At the r2SCAN on HSE06 geometries level, an oxygen divacancy in alpha-alumina in R-3c (charge -1, spin 1/2, about Ci symmetry, nucleus: Al with 3 O at 1.88 to 2.06 Å, with the most spin, mean of 2 alike) shows a ²⁷Al nuclear quadrupole coupling constant (NQCC) of -13.5 MHz and a Voronoi spin population of the atom of 0.185 electrons.
At the r2SCAN on HSE06 geometries level, an aluminum self-interstitial in wurtzite aluminum nitride (charge 0, spin 1/2, about Cs symmetry, nucleus: Al with 4 N at 1.87 to 1.91 Å, 2.83 Å from the atom with the most spin) shows a ²⁷Al nuclear quadrupole coupling constant (NQCC) of -2.27 MHz and a Voronoi spin population of the atom of 0.008 electrons.